Calculated properties

At the DFT-LDA level, the (110) face of BiTeS (space group #12) (8.2-Å-thick slab) (remark: doubtful: it includes the strain energy of another functional's geometry) shows an E_surf of 0.3 J m-2.
At the r2SCAN meta-GGA level, the (010) face of Zn2AgPd8 (space group #71) (10.3-Å-thick slab) shows an E_surf of 1.6 J m-2.
At the DFT-LDA level, the (100) face of Bi2Ca3NaH (space group #71) (11.5-Å-thick slab) (remark: doubtful: it includes the strain energy of another functional's geometry) shows an E_surf of 1.0 J m-2.
According to DFT (PBEsol), the (11-20) face of Zr3N4 (space group #166) (3.4-Å-thick slab) has an E_surf of 1.9 J m-2.
At the r2SCAN meta-GGA level, the (001) face of Pt2Ta (space group #63) (11.8-Å-thick slab) shows an E_surf of 2.0 J m-2.
According to DFT (PBEsol), the (11-20) face of Sn2AuNi2 (space group #156) (8.5-Å-thick slab) has an E_surf of 1.1 J m-2.
At the BEEF-vdW level, the (010) face of BiSc5Se4 (space group #71) (8.3-Å-thick slab) (remark: doubtful: it includes the strain energy of another functional's geometry) shows an E_surf of 0.4 J m-2.
At the PET-OMat-S (machine-learned potential) level, the (001) face of FeSbTe (space group #14) (5.9-Å-thick slab) shows an E_surf of 0.5 J m-2.
According to HSE06 hybrid DFT, the (11-20) face of AgYSe2 (space group #164) (8.0-Å-thick slab) has an E_surf of 0.5 J m-2.
At the PET-MAD-S 1.6 (machine-learned potential) level, the (10-11) face of V6Ta7 (space group #166) (4.3-Å-thick slab) shows an E_surf of 2.9 J m-2.
At the r²SCAN+D3(BJ)-ATM level, the (10-11) face of AgPt4 (space group #166) (9.5-Å-thick slab) (remark: doubtful: it includes the strain energy of another functional's geometry) shows an E_surf of 2.0 J m-2.
According to HSE06 hybrid DFT, the (110) face of SnV2 (space group #139) (9.1-Å-thick slab) (remark: doubtful: it includes the strain energy of another functional's geometry) has an E_surf of 1.6 J m-2.
According to DFT (PBEsol), the (11-20) face of Cu5NiPt2 (space group #160) (3.9-Å-thick slab) has an E_surf of 2.1 J m-2.
At the DFT (PBEsol) level, the (11-20) face of Mo2Zr2C3 (space group #160) (4.7-Å-thick slab) shows an E_surf of 2.7 J m-2.
According to WC, the (110) face of Au6PdMg (space group #69) (11.7-Å-thick slab) (remark: doubtful: it includes the strain energy of another functional's geometry) has an E_surf of 1.1 J m-2.
At the DFT (PBEsol) level, the (110) face of GaNiRhMn (space group #216) (8.3-Å-thick slab) shows an E_surf of 1.8 J m-2.
According to r2SCAN meta-GGA, the (101) face of TiRb2Cl4Br2 (space group #139) (11.7-Å-thick slab) has an E_surf of 0.1 J m-2.
According to HSE06 hybrid DFT, the (001) surface of Hf2N (space group Pnnm) (9.6 Å film) (remark: doubtful: it includes the strain energy of another functional's geometry) has an E_surf of 2.5 J m-2.
According to r²SCAN+rVV10, the (010) face of Fe2Ti4As3 (space group #38) (11.1-Å-thick slab) (remark: doubtful: it includes the strain energy of another functional's geometry) has an E_surf of 2.0 J m-2.
At the HISS level, the (010) surface of Hf2N2O (space group P21/m) (3.4 Å film) (remark: doubtful: it includes the strain energy of another functional's geometry) shows an E_surf of 1.5 J m-2.
According to r2SCAN meta-GGA, the (110) face of CoV8 (space group #139) (18.5-Å-thick slab) has an E_surf of 2.9 J m-2.
According to HSE06 hybrid DFT, the (100) face of GaZnFe4 (space group #12) (14.0-Å-thick slab) (remark: doubtful: it includes the strain energy of another functional's geometry) has an E_surf of 2.0 J m-2.
At the HSE06 hybrid DFT level, the (010) surface of W2NiB2 (space group Immm) (9.1 Å film) (remark: doubtful: it includes the strain energy of another functional's geometry) shows an E_surf of 3.4 J m-2.
At the r2SCAN meta-GGA level, the (11-20) face of Ga4HgP4Se (space group #160) (5.8-Å-thick slab) shows an E_surf of 0.7 J m-2.
According to r2SCAN meta-GGA, the (001) surface of CsC2N5 (space group C2/c) (9.0 Å film) has an E_surf of 0.1 J m-2.
At the HSE06 hybrid DFT level, the (001) face of SnNb4Se8 (space group #216) (5.3-Å-thick slab) (remark: doubtful: it includes the strain energy of another functional's geometry) shows an E_surf of 0.3 J m-2.
At the rMS-RPBEl level, the (110) face of NiCo2Ru2Si10 (space group #12) (9.1-Å-thick slab) (remark: doubtful: it includes the strain energy of another functional's geometry) shows an E_surf of 1.8 J m-2.
According to DFT (PBEsol), the (100) face of CoHf2Ge2 (space group #127) (12.4-Å-thick slab) has an E_surf of 1.9 J m-2.
At the MACE-MPA-0 (machine-learned potential) level, the (100) surface of AgSO4 (space group I-4) (5.9 Å film) shows an E_surf of 0.0 J m-2.
At the HSE06 hybrid DFT level, the (100) surface of Pd4Cu3Sn2 (space group C2/m) (8.0 Å film) (remark: doubtful: it includes the strain energy of another functional's geometry) shows an E_surf of 1.4 J m-2.
According to DFT (PBEsol), the (001) face of FeRbS2 (space group #15) (9.5-Å-thick slab) has an E_surf of 0.5 J m-2.
According to SCAN+rVV10, the (100) face of AlNiRuNb (space group #119) (8.0-Å-thick slab) (remark: doubtful: it includes the strain energy of another functional's geometry) has an E_surf of 2.7 J m-2.